Task: estimate the RPBE result for a single Si adatom on Co(0001) (remark: not checked against measurements).
Answer: adsorption energy from the free atom (negative if bound) -4.350 eV

Q: What does RPBE give for an individual Pt atom on the (100) surface of Cu (remark: the same calculation in r2SCAN+rVV10 missed its lab check on metal adatoms)?
A: The adsorption energy from the free atom (negative if bound) is -4.388 eV.

Q: What does RPBE give for an individual H atom on the (110) surface of W (remark: not checked against measurements)?
A: The adsorption energy from the free atom (negative if bound) is -2.935 eV.

Q: What does r2SCAN+rVV10 give for a single Ti adatom on Ru(0001) (remark: this method missed its lab check on metal adatoms)?
A: The adsorption energy from the free atom (negative if bound) is -5.879 eV.